Simulation summary

We ran ωB97M-V/SMD//B3LYP-D4 on the second transition state in the aqueous cleavage of the Si-Si bond of Si(OH)2-Si on an edge of a ten-atom cage cut from silicon and capped with H, as on a (100) face (a cluster model of silicon) by F⁻ with NH4⁺ (3 further explicit waters, etchant at 1 mol/L, its parts already together, associative path; at this point: Si-Si breaks) and found that its Si–Si(leaving group) Wiberg bond index is 0.34, its partial charge on the central Si from IAO population analysis is 1.47 e and its IAO charge on the leaving Si is -0.36 e. We ran RPBE//r2SCAN+rVV10 on the etch step (*Ge)(*GeH)GeBr2 → the surface without it + GeBr2(g) (GeBr2 leaving; once the site has reacted with 1 HBr) on Ge(110) surface with each topmost Ge atom bonded to one H atom (1.36 nm² slab model) (remark: r2SCAN+rVV10 missed its lab check on barriers) and found that its activation barrier is 0.24 eV, its ΔE‡_rev (adsorbed products → TS) is 1.01 eV and its effective barrier (largest energy rise from an earlier to a later state along the pathway, including desorption) is 0.24 eV. We ran rev-vdW-DF2 on C adatom on Ir(111) already carrying 9.7 O atoms/nm² (lateral cell area: 1.03 nm²) (remark: the layer rearranges into a higher form than its reference, and a lower one may exist; the search may have missed a lower arrangement of the layer) and found that its sum of net atomic Bader charges over the adsorbate is -0.38 e, its work function change upon adsorption, ΔΦ is 0.06 eV and its highest harmonic vibrational frequency of the adsorbate is 618 cm-1. When an interstitial Li atom paired with a Mg-on-Ga substitution in ZB AsGa (charge 0, atom: As with 3 Ga at 2.45 to 2.46 Å, 1 Li at 2.48 Å and 1 Mg at 2.60 Å, 2.5 Å from the defect) is calculated with r2SCAN ΔSCF (remark: such values missed their lab check; one k-point can split like atoms by about 0.3 eV), the As 3d core-level shift relative to the perfect crystal is -0.25 eV, the As 3d initial-state CLS vs. defect-free bulk is -0.32 eV and the final-state relaxation contribution to the As 3d BE shift from the perfect-lattice value is 0.07 eV. When the cleavage of the Si–Br bond in the SiH2(SiH3)–Br cluster model of halogen-etched silicon by HF2⁻ in aqueous solution (3 extra explicit H2O, [etchant] = 1 M, associative pathway) is calculated with LC-ωPBE-D3(BJ)/SMD//B3LYP-D4 (remark: this method missed its lab check; rough, as its top isn't a saddle), the Gibbs energy of activation at 25 °C taken as the largest increase from the reactants or any preceding minimum is 28.7 kJ/mol and the log10 of the per-bond transition state theory rate in s⁻¹ at 25 °C in 1 M etchant is 7.8. We ran LAK with a full core hole on r2SCAN geometries on an O atom (neighbours Ga at 1.85 Å (which has 4 O), Ga at 1.86 Å (4 O), In at 2.11 Å (5 O)) in amorphous In-Ga oxide (In:Ga = 1:2) (defect-free, quenched sample 8, 1 eV broadening, energy scale calibrated to ZnO's measured peak) (remark: not checked against measurements; a learned potential made the glass) and found that its maximum cross-section σ_max of the 1st of 4 O K-edge absorption peaks is 1.34 Mb, its σ_abs at O K-edge peak 2 of 4 is 1.12 Mb, its σ_peak (O K-edge XAS, peak 3 of 4) is 0.43 Mb and its O K-edge XAS peak cross-section (peak 4 of 4) is 0.39 Mb. When an interstitial Ni atom in cubic Al3GaP4 in P-43m (ordered compound, μi set to the pure elements) is calculated with rev-vdW-DF2 with HSE06 band edges (remark: a lower state may be missing; not checked against measurements), the formation energy (EF = Eg/2) is 0.96 eV and the stable charge state q at midgap EF is 0.00 e. We ran harmonic transition-state theory on r2SCAN+rVV10//rev-vdW-DF2 on the reaction H2* → 2 H* on Al/Co-terminated CoAl(110) precovered with 3.3 N(CH3)2 per nm² (0.91 nm² cell) (remark: the same calculation in rev-vdW-DF2 missed its lab check on clean surfaces' barriers; the saddle is mainly another motion than the bond's breaking; the slab's lower magnetic state isn't used) and found that its log10(k1/s⁻¹), forward step, T = 200 °C is 11.5, its log10(k1/s⁻¹), forward step, T = 300 °C is 11.6, its log10(k1/s⁻¹), forward step, T = 400 °C is 11.6, its log10 of the reverse rate constant in s⁻¹ at 300 °C, per site at unit coverages is -1.4 and its log10 γ (reaction probability per gas-phase collision with the surface, no blocking by the layer, 300 °C) is -0.7. We ran PBEsol ΔSCF on r2SCAN+rVV10 geometries on a C atom (bonded to H, N and 2 C; one of 2 alike) of intact adsorbed SiH3(NiPr2) on clean, distorted cubic TaN(100) surface (surface coverage 0.65 nm⁻²) (remark: not checked against measurements; the thin slab distorts; the surface is metastable, as it has a lower form; the slab is probably too thin, so it may be 0.4 eV off; at best metastable, as a reacted form is lower; the hole is probably overscreened in this small cell) and found that its core-level C 1s binding-energy shift (relative to C bonded to H, N and 2 C in gaseous SiH3(NiPr2), after adding the adsorbate-free surface's work function) is -1.43 eV. We ran PBEsol on tetragonal O2Si in P41212 (low cristobalite, [100] uniaxial tensile loading, transverse and shear stresses relaxed) (remark: the structure may change to another form before the highest stress) and found that its true stress in tension at 32.5% strain is 41.8 GPa, its true stress in tension at 35% strain is 44.9 GPa, its true stress in tension at 36.2% strain is 46.3 GPa and its true stress in tension at 36.9% strain is 46.7 GPa. When a Hf-on-Si substitution paired with a Ge-on-Si substitution in β-N4Si3 (spin magnetic moments of 1 and 0 μB in charge states -1 and -2, respectively, metastable in charge state -1) is calculated with DD-r2SCAN (remark: it has rearranged away from the named sites; one charge is never the lowest (negative U); one vibration describes it poorly; such barriers missed their lab check, and real ones can be far lower), the Marcus barrier for electron capture in charge state -1 is 0.57 eV and the Marcus hole-capture barrier, q = -2 is 0.77 eV. We ran PBEsol on r2SCAN+rVV10 geometries on a short-circuited Ir(001)/PbZr0.5Ti0.5O3(001)/Ir(001) capacitor with a tetragonal P4mm film (16 cation planes thick, ending in (Zr,Ti)O2 below and PbO above, ordered alloy, fcc Ir strained to fit the film, abrupt single-domain model) (remark: not checked against measurements; a band edge is near the Fermi level in r2SCAN+rVV10, so carriers may spill into the film; such voltages were far off in lab checks, mostly with the wrong sign) and found that its V_built-in (top-electrode minus bottom-electrode electron barrier, zero electric displacement) is 0.73 V. We ran HSE06-D3(BJ)//r2SCAN+rVV10 on the etch step CH3F(g) → CH3 (on 1 O) + F (on 1 Al), with the surface's O-Al and O-Al formed, and O-Al parted (CH3F breaking its C-F bond) on bare a-Al2O3 (1.11 nm² slab model) (remark: not checked against measurements; one patch of a glass that a learned potential made) and found that its adsorption energy E_ads before reaction (negative = exothermic) is -0.83 eV and its product energy minus the sum of the isolated reactant energies is -2.05 eV. When F bound to the B vacancy in hexagonal B2Ta in P6/mmm is calculated with RPBE on rescaled r2SCAN geometries (remark: not checked against measurements; the real crystal is probably full of vacancies, unlike this ideal one), the common logarithm of the vacancy content per matrix atom that puts half of the F in F–vacancy complexes at 100 °C is -24.8, the common logarithm of the vacancy content per matrix atom that puts half of the F in F–vacancy complexes at 400 °C is -14.1 and the common logarithm of the vacancy content per matrix atom that puts half of the F in F–vacancy complexes at 800 °C is -9.1. We ran r2SCAN on an Ag-on-Si substitution in zinc-blende GeSi in F-43m (ordered compound, not a random alloy, M_tot(q = -1) = 2 μB, M_tot(q = -2) = 1 μB) (remark: the spin is unsure; this method missed its lab check) and found that its (-1/-2) CTL above the VBM is 0.72 eV and its (-1/-2) CTL below the CBM is 0.06 eV. We ran PBEsol on a single Ta adatom on Pt(100) (remark: the same calculation in r2SCAN+rVV10 missed its lab check on barriers; the adatom is metastable, as it's lower once it enters or rearranges the surface) and found that its Ed (hopping, easiest direction) is 2.087 eV and its surface exchange barrier is 0.266 eV.